Simulation summary

According to r2SCAN, a neutral nitrogen vacancy (next to 6 Sc) in cubic scandium indium nitride Sc3InN4 (Pm-3m) (32-atom cell) has a mean outward relaxation of the nearest neighbours around the defect of 0.081 Å and a greatest distance moved by any host atom of 0.081 Å.
At the PBEsol level, the (001) surface of Nb (Im-3m) (16.5 Å film) shows a calculated E_gap of 0.00 eV. When bulk Nb (Im-3m) is measured, the band gap is 0 eV (a metal, no gap).